Simulation summary

| formula | symmetry | case | method | remark | result |
|---|---|---|---|---|---|
| Fe5Ge | No. 164 | (11-20)-oriented surface, film thickness 8.0 Å | HSE06 hybrid DFT | - | density of electronic states g(E) within roughly 0.2 eV on either side of the Fermi level 0.283 states/eV per atom; spin polarization ratio near the Fermi energy -27.00 %; maximum site-projected spin moment 3.069 Bohr magnetons |
| Mo2Sc2C3 | No. 12 | (0 0 1)-oriented surface, film thickness 5.2 Å | TASK | - | density of electronic states g(E) within roughly 0.2 eV on either side of the Fermi level 0.615 states/eV per atom |
| AgBrCl | No. 8 | 2D slab, 2L | HISS | - | density of electronic states g(E) within roughly 0.2 eV on either side of the Fermi level 0.593 states/eV per atom |
| Ta2Mn | I4/mmm | (001) surface, 4.8 Å film | HSE06 hybrid DFT | - | density of electronic states g(E) within roughly 0.2 eV on either side of the Fermi level 0.765 states/eV per atom; spin polarization ratio near the Fermi energy 12.12 %; maximum site-projected spin moment 1.151 Bohr magnetons |
| Ni4TiP2 | No. 136 | (0 0 1)-oriented surface, film thickness 8.8 Å | HSE06 hybrid DFT | - | density of electronic states g(E) within roughly 0.2 eV on either side of the Fermi level 0.528 states/eV per atom |
| TiZr2Te6 | No. 12 | - | rVV10 | - | density of electronic states g(E) within roughly 0.2 eV on either side of the Fermi level 0.370 states/eV per atom; VRH shear modulus G 18.65 GPa; aggregate Young's modulus Y (VRH) 46.56 GPa; ν (Hill average) 0.248 |
| LaSc2Al2 | P4/mbm | (100) surface, 17.0 Å film | DFT (PBEsol) | - | density of electronic states g(E) within roughly 0.2 eV on either side of the Fermi level 1.095 states/eV per atom |
| Ni6Sc2Si | - | film with its surfaces parallel to the (0001) planes, ~11 Å thick, indexed on the ordered crystal's axes, outermost Ni replaced by Fe | HSE06 hybrid DFT | - | density of electronic states g(E) within roughly 0.2 eV on either side of the Fermi level 0.338 states/eV per atom; spin polarization ratio near the Fermi energy -7.30 %; maximum site-projected spin moment 3.030 Bohr magnetons |
| YZnSn2 | P4/nmm | (100) surface, 4.3 Å film | DFT (PBEsol) | - | density of electronic states g(E) within roughly 0.2 eV on either side of the Fermi level 0.769 states/eV per atom |
| RuCo4Ni3 | Pmm2 | (110) surface, 4.1 Å film | r2SCAN meta-GGA | - | density of electronic states g(E) within roughly 0.2 eV on either side of the Fermi level 0.853 states/eV per atom; spin polarization ratio near the Fermi energy -56.12 %; maximum site-projected spin moment 2.120 Bohr magnetons |
| Ga2CoIr | No. 123 | (1 1 0)-oriented surface, film thickness 4.2 Å | r2SCAN meta-GGA | - | density of electronic states g(E) within roughly 0.2 eV on either side of the Fermi level 0.509 states/eV per atom; spin polarization ratio near the Fermi energy -5.64 %; maximum site-projected spin moment 1.657 Bohr magnetons |
| Pd4Te | No. 114 | - | r2SCAN+SOC | - | density of electronic states g(E) within roughly 0.2 eV on either side of the Fermi level 0.404 states/eV per atom |
| NiCoGe | No. 189 | (10-10)-oriented surface, film thickness 11.4 Å | r2SCAN+rVV10 | - | density of electronic states g(E) within roughly 0.2 eV on either side of the Fermi level 0.579 states/eV per atom; spin polarization ratio near the Fermi energy -39.42 %; maximum site-projected spin moment 1.697 Bohr magnetons |
| Rh2Pd | P-3m1 | (0001) surface, 6.6 Å film | WC | - | density of electronic states g(E) within roughly 0.2 eV on either side of the Fermi level 2.428 states/eV per atom |
| GaCuPt2Sr | No. 119 | (1 0 0)-oriented surface, film thickness 4.2 Å | HISS | - | density of electronic states g(E) within roughly 0.2 eV on either side of the Fermi level 0.301 states/eV per atom |
| Y2RhPd | Fm-3m | (110) surface, 4.8 Å film | DFT (PBEsol) | doubtful | density of electronic states g(E) within roughly 0.2 eV on either side of the Fermi level 0.522 states/eV per atom |